Simulation summary

According to PBEsol, YIrNiP2 (No. 119) has a ρλ perpendicular to the c-axis of 17.15 10⁻¹⁶ Ω m², a ρλ along the c-axis of 9.465 10⁻¹⁶ Ω m², a Hill-averaged Poisson ratio of 0.372, a longitudinal sound velocity v_l (polycrystalline) of 5.094 km s⁻¹, a transverse sound velocity v_t of the polycrystalline aggregate of 2.300 km s⁻¹ and a Debye temperature derived from elastic moduli of 315.5 K.